{"formula": "SiCl₄ on NH₂-functionalized α-cristobalite SiO₂(101) (4.9 NH₂ per nm²)", "case": "coverage 0.61 × 10¹⁴ cm⁻², molecular state", "xc": "r2SCAN+rVV10", "remark": "the surface is metastable, as it has a lower form", "closest bonding distance of adsorbate Si to surface N [angstrom]": 1.98, "largest-magnitude change in Si-Cl bond length on adsorption (signed) [angstrom]": 0.106}
{"formula": "baddeleyite-type hafnia", "case": "Nᵢ–Hᵢ complex, spin state with total moment 0 μB for defect charge +2 and 1 μB for defect charge +1, metastable form of the defect at charge +2", "xc": "DFT-r2SCAN", "remark": "a lower electronic state was found; one charge is never the lowest (negative U); such values missed their lab check", "E_rel (q = +2, from the q = +1 geometry) [eV]": 1.54}
{"formula": "layered hexagonal phase of GaN with an yttrium cation fraction of 16.7%, constrained to stay flat", "case": "Ga₄₀Y₈N₄₈ SQS supercell, one configuration, coherent with wurtzite (0001) at -1% biaxial strain", "xc": "DFT-PBEsol", "remark": "not checked against measurements", "total energy relative to the wurtzite-structure film [meV per formula unit]": 463.5}
{"formula": "the gas-phase dissociative electron attachment e⁻ + NbF → Nb + F⁻", "xc": "r2SCAN-D4//ωB97X-D3(BJ)", "remark": "not checked against measurements", "thermochemical onset at 0 K [eV]": 2.55}
{"formula": "bare amorphous InGaZnO4", "case": "reaction Hf(NMe2)3* → Hf(NMe2)2* + NMe2* (further dissociation; following Hf(NMe2)4 → Hf(NMe2)3* + NMe2*; the grafted Hf is bonded to two O of the surface), slab model with a 1.16 nm² lateral cell", "xc": "HSE06-D3(BJ)//r2SCAN+rVV10", "remark": "not checked against measurements; one patch of a glass that a learned potential made; other bonds change too", "activation barrier from an intermediate [eV]": 0.96, "reverse barrier from an intermediate [eV]": 1.25}
{"formula": "Σ9 (111)/(-1-15)[1-10] asymmetric tilt grain boundary in CsCl-type RuAl", "xc": "RPBE", "remark": "not checked against measurements", "E_GB [J m⁻²]": 1.614}
{"formula": "clean Si-Co-Si trilayer-terminated CoSi₂(111)", "case": "O atom (in C5O5W; bonded to C; one of 5 alike) of reacted W(CO)6 (split into C5O5W (on Co and Si) and CO (on Co)), θ = 0.91 nm⁻²", "xc": "r2SCAN on r2SCAN+rVV10 geometries", "remark": "other products may be lower; a charge-transfer final state, so the main line may lie higher", "atoms-in-molecules (AIM) charge on O with the core vacancy present and its charge counted [e]": -0.71, "increase in the adsorbate's Bader electron population with the core hole (an overestimate of the charge transfer)": 0.77}
{"formula": "Y3Rh3Ga8", "sg": "Immm", "case": "r2SCAN structure, axes a < b < c", "xc": "r2SCAN + Boltzmann transport with a constant relaxation time", "remark": "this method missed its lab check on Hall coefficients for a constant mean free path; the mean Hall coefficient's sign depends on the scattering that is assumed", "ordinary Hall coefficient R_0 at 295 K in a weak field parallel to a (negative for electron-like carriers) [×10⁻¹⁰ m³/C]": -6.86, "ordinary R_H (B ∥ b, B → 0, 295 K) [×10⁻¹⁰ m³/C]": -1.17, "ordinary Hall resistivity per unit field ρ_H/B at 295 K for weak B along c (negative for electron-like conduction) [×10⁻¹⁰ m³/C]": 0.570, "ordinary Hall coefficient R_0 in the weak-field limit at 295 K, averaged over directions (negative for electron-like carriers) [×10⁻¹⁰ m³/C]": -2.49}
{"formula": "the reaction AlCpCl2* → AlCpCl* + Cl* on Al/Sc-terminated Al3Sc(111)", "xc": "RPBE//rev-vdW-DF2", "remark": "this method puts whole depositions too far uphill", "reaction energy with each species adsorbed separately [eV]": -0.14}
{"formula": "rubidium graphite (RbC₈)", "sg": "Fddd, #70", "case": "r2SCAN-relaxed structure, a < b < c", "xc": "LAK + Boltzmann transport with a constant mean free path", "remark": "not checked against measurements", "transverse orbital magnetoresistance ratio averaged over three axes for field times mean free path of 100 T nm [%]": 1.4, "transverse orbital magnetoresistance ratio averaged over three axes for field times mean free path of 1000 T nm [%]": 49, "longitudinal orbital MR ratio [ρ(B) − ρ(0)]/ρ(0) at Bℓ = 100 T nm, three-axis mean [%]": 0.65, "longitudinal orbital MR ratio [ρ(B) − ρ(0)]/ρ(0) at Bℓ = 1000 T nm, three-axis mean [%]": 17}
{"formula": "α-Al2O3", "sg": "R-3c", "case": "Rh on Al's site, net spin 1 μB at charge +1 and 0 μB at charge 0", "xc": "HISS", "remark": "this method missed its lab check", "E(+1/0) - E_VBM [eV]": 1.96, "E_CBM - E(+1/0) [eV]": 7.49}
{"formula": "monoclinic ZrO2", "sg": "P21/c", "case": "Se on O's site, on the 4e site with 3 Zr + 1 O neighbours at a mean 2.21 Å", "xc": "r2SCAN with HSE06 band edges", "ZPL (e⁻ capture at q = +2) [eV]": 2.69, "E_rel (e⁻ capture at q = +2) [eV]": 2.10}
{"formula": "c-silicon", "case": "point defect Au_Si, charge state -1", "xc": "r2SCAN + T-matrix", "remark": "not checked against measurements; rough, as its electronic state depends on the k-points; sensitive to a small gap between the defect's levels", "resonance frequency for phonon scattering [THz]": 1.8}
{"formula": "a shorted capacitor of polar (Pca21) Hf0.5Zr0.5O2 (111) between Au(111) electrodes", "case": "6 cation planes thick, ordered alloy, fcc Au strained to fit the film, abrupt single-domain model, polarization counted from cubic fluorite, planes counted from the interface that the polarization points away from", "xc": "r2SCAN+rVV10", "remark": "not checked against measurements; the electrode is strained by up to 7.2%; an electrode reconstructed", "average Bader charge of the cations in cation plane 1 [e]": 2.64, "average Bader charge of the cations in cation plane 2 [e]": 2.68, "average Bader charge of the cations in cation plane 3 [e]": 2.68, "average Bader charge of the cations in cation plane 4 [e]": 2.68, "average Bader charge of the cations in cation plane 5 [e]": 2.68, "average Bader charge of the cations in cation plane 6 [e]": 2.62}
{"formula": "aqueous [Ni(CH2N5)2(H2O)4]", "case": "octahedral, triplet, ligand bound by 2 ring N; ligand, in any protonation state: 5-aminotetrazolate", "xc": "B3LYP-D4/C-PCM with no outer waters", "shortest bond length from Ni to the ligand's ring N [Å]": 2.036, "longest bond length from Ni to the ligand's ring N [Å]": 2.054, "distance from Ni to the nearest coordinated water oxygen [angstrom]": 2.123, "d_max(Ni–OH2) [angstrom]": 2.131}
{"formula": "bare Nb(110)", "case": "reaction MoCl5 → MoCl4* + Cl* (dissociative adsorption), 1.23 nm² cell", "xc": "RPBE//r2SCAN+rVV10", "remark": "not checked against measurements", "adsorption energy prior to reaction, negative for binding [eV]": -5.81, "reaction energy at the most stable site found, from separated reactants to product [eV]": -6.69}
{"formula": "Pt vacancy in a stack of monoclinic HfO2(010) between Pt(111) electrodes", "case": "at interface 1 in the electrode's terminating plane, bound to 1 O + 9 Pt, defect density 9.4×10¹³ per cm²", "xc": "LAK", "remark": "one site in one model; run without spin; only its sign was checked against measurements", "ΔΦ_e, positive for increasing effective work function [eV]": 0.06}
{"formula": "NH adsorbed on the bare (111) facet of Rh", "case": "coverage 1.01 × 10¹⁴ cm⁻², molecular state", "xc": "r2SCAN+rVV10", "remark": "this method missed its lab check", "E_ad (negative values indicate attraction to the surface) [eV]": -4.66}
{"formula": "adsorbed CH₃Br on Mo(321)", "xc": "detailed balance with unit sticking on rev-vdW-DF2", "remark": "this method missed its lab check on binding energies", "log10 of the rate constant for desorption in s⁻¹ at 200 °C": 4.5, "log10 of the rate constant for desorption in s⁻¹ at 300 °C": 6.3, "log10 of the rate constant for desorption in s⁻¹ at 400 °C": 7.5}
{"formula": "β-Si₃N₄ (0001) with surface densities of 6.0 nm⁻² for NH₂ and 6.0 nm⁻² for NH", "case": "Cl atom (no bond to the surface; accepting 5 H bonds from N) of reacted HCl (split into Cl (with no bond to the surface) and H (on N)), θ = 0.67 nm⁻²", "xc": "r2SCAN ΔSCF on r2SCAN+rVV10 geometries", "remark": "its lab check passed, but had no case like this; other products may be lower", "chlorine 2p3/2 ionisation energy referred to the adsorbate-free surface's vacuum level after calibration against a single measured line [eV]": 201.35}
{"formula": "bare tungsten(110)", "case": "reaction Hhfac → hfac* + H* (by O-H scission; Hhfac = hexafluoroacetylacetone (enol)), at a gas pressure of 10 Pa, in a 1.13 nm² simulation cell", "xc": "transition-state theory on rev-vdW-DF2//r2SCAN+rVV10", "remark": "this method missed its lab check on sticking probabilities", "log10(r_net / s⁻¹) per site at 150 °C, competing reactions neglected": 4.1, "log10(r_net / s⁻¹) per site at 250 °C, competing reactions neglected": 4.2, "log10(r_net / s⁻¹) per site at 350 °C, competing reactions neglected": 4.2, "log10(r_net / s⁻¹) per site at 450 °C, competing reactions neglected": 4.1}
{"formula": "reaction Ru(PhEt)(chd)* + O* → Ru(cyclo[CH2CHCHCHCHCH])(PhEt)* + OH* on Ru(0001)", "case": "PhEt: ethylbenzene, chd: 1,3-cyclohexadiene", "xc": "r2SCAN+rVV10//rev-vdW-DF2", "remark": "this method puts whole depositions too far uphill", "reaction energy with each species adsorbed separately [eV]": -1.69}
{"formula": "3C-SiC", "sg": "F-43m", "case": "Zn on C's site, charge +1, 3 unpaired electrons", "xc": "DFT-HSE06", "remark": "its small supercell probably lowers the symmetry; from a small supercell, whose images affect the defect strongly", "Zn self-force constant (same in all directions) [eV/Å²]": 15.5}
{"formula": "Si₀.₅Ge₀.₅(100)-2×1 capped with one H per dimer atom", "case": "etch step (*Ge)2GeF2 + HF(g) + H2O(g) → (*Ge)GeF3 + *GeH + H2O(g) (HF breaking the Ge-Ge back bond, with H2O as the proton's relay; once the site has reacted with 1 HF), periodic surface cell, 1.22 nm² in area", "xc": "HSE06-D3(BJ)//r2SCAN+rVV10", "remark": "not checked against measurements; one random arrangement of the alloy", "joint adsorption energy of both molecules prior to reaction, with negative values for bound states [eV]": -0.89, "ΔE (separated reactants → separated products) [eV]": 0.09, "reaction energy to the adsorbed products, referenced to the separated reactants, excluding desorption [eV]": -0.25, "energy change on desorption of the gaseous product [eV]": 0.34}
{"formula": "decomposition of adsorbed SiH₂N(C(CH₃)(NCH₃))(CH₃) to adsorbed SiHN(C(CH₃)(NCH₃))(CH₃) and adsorbed H over Cu(111)", "xc": "harmonic transition-state theory on rev-vdW-DF2", "remark": "this method missed its lab check on barriers", "log10 k_f(200 °C) in s⁻¹": 8.2, "log10 k_f(300 °C) in s⁻¹": 9.1, "log10 k_f(400 °C) in s⁻¹": 9.7, "log10 of the reverse rate coefficient in s⁻¹ per surface site at 300 °C, for unit coverages of the reacting species": 11.1}
{"formula": "polar orthorhombic (Pca21) ZrO2 with Gd on 3.12% of the cation sites and F on 1.56% of the anion sites", "case": "stress-free, one quasi-random Zr31GdO63F cell", "xc": "DFT (LDA)", "remark": "not checked against measurements; 4f levels left out", "calculated E_g (counting any defect levels) [eV]": 3.91}
{"formula": "ligand exchange between [Sn(OH)₆]²⁻ and H₃PO₄ in water (yielding [Sn(HPO₄)(OH)₄(H₂O)]²⁻ + H₂O)", "case": "ligand, in any protonation state: phosphate", "xc": "ωB97M-V/SMD//B3LYP-D4 with 12 explicit outer waters plus a DLPNO-CCSD(T) correction found without them", "remark": "not checked against measurements, and ωB97M-V/SMD's mean absolute error on binding constants is 1.8 log units", "log K at 25 °C": 10.7}
{"formula": "gas-phase reaction In(NEtMe) → In(NHMe) + C2H4", "xc": "PBE0-D3(BJ)", "remark": "not checked against measurements", "enthalpy of reaction at 298 K [kJ mol⁻¹]": 98.6, "reaction entropy at 298 K and 1 bar [J/(mol K)]": 165}
{"formula": "ordered Hf₀.₅Zr₀.₅O₂", "sg": "Cmmm, #65", "case": "point defect Zn_Hf", "xc": "DFT-r2SCAN", "unpaired-electron count n_unp at a net charge of +1": 1, "unpaired-electron count n_unp at a net charge of 0": 0.0, "unpaired-electron count n_unp at a net charge of -1": 1, "unpaired-electron count n_unp at a net charge of -2": 0.0}
{"formula": "aqueous-phase Si–H bond breaking induced by OH⁻ in the Si(GeH₃)(SiH₃)₂–H cluster representing SiGe", "case": "3 additional explicit water molecules, 1 M etchant, associative mechanism", "xc": "r2SCAN-D4/SMD//B3LYP-D4", "remark": "this method missed its lab check; the change with temperature is unreliable", "base-10 logarithm of the per-bond Eyring rate in s⁻¹ at 80 °C and an etchant concentration of 1 mol L⁻¹": -0.1}
{"formula": "decomposition of chemisorbed or physisorbed Al(C₂H₅)Cl₂ to surface-bound Al(C₂H₅)Cl and Cl on Al/Ir-terminated IrAl(110)", "xc": "r2SCAN+rVV10//rev-vdW-DF2", "remark": "the same calculation in rev-vdW-DF2 missed its lab check", "E_a from the adsorbed reactant [eV]": 0.25, "E_a,app (from the gas-phase reactant) [eV]": -2.02}
{"formula": "R-type H-MoTe₂ homobilayer with AbA BcB registry", "case": "ε_xx = ε_yy = +1%, atomic planes listed from the bottom, A/B/C for anions and a/b/c for cations", "xc": "optB86b-vdW", "remark": "not checked against measurements; sensitive to the choice of valence shells", "interlayer distance between facing atomic planes [angstrom]": 3.418}